Simulation summary

* ScHfRuRh [F-43m], spin-orbit: if heavy: Ziman's formula (on r2SCAN's electron-phonon coupling, with PBEsol's spin-orbit correction) temperature coefficient of resistivity (TCR) due to electron-phonon scattering at 300 K 0.365 % per K
* Th3Pd2Al7 [R-3m]: Ziman's formula (on r2SCAN's electron-phonon coupling, with PBEsol's spin-orbit correction) temperature coefficient of resistivity (TCR) due to electron-phonon scattering at 300 K 0.366 % per K
* HfTaAlC [P6_3mc], spin-orbit: if heavy: Ziman's formula (on r2SCAN's electron-phonon coupling, with PBEsol's spin-orbit correction) temperature coefficient of resistivity (TCR) due to electron-phonon scattering at 300 K 0.402 % per K
* HfIrSi [Pnma]: Ziman's formula (on r2SCAN's electron-phonon coupling, with PBEsol's spin-orbit correction) temperature coefficient of resistivity (TCR) due to electron-phonon scattering at 300 K 0.361 % per K
* HfZr2N [Cmc2_1]: Ziman's formula (on r2SCAN's electron-phonon coupling, with PBEsol's spin-orbit correction) temperature coefficient of resistivity (TCR) due to electron-phonon scattering at 300 K 0.386 % per K